When Ti3Co2Zn in P4/mmm is calculated with r²SCAN, the Ti 3d projected DOS at the Fermi level (states/eV per Ti atom) is 0.72, the Co 3d projected DOS at the Fermi level (states/eV per Co atom) is 0.19 and the Zn 3d projected DOS at the Fermi level (states/eV per Zn atom) is 0.013. When Au2Rb6S in Pnnm, no. 58 is calculated with r²SCAN, the Au 5d projected DOS at the Fermi level (states/eV per Au atom) is 0.001 and the S 3p projected DOS at the Fermi level (states/eV per S atom) is 0.040.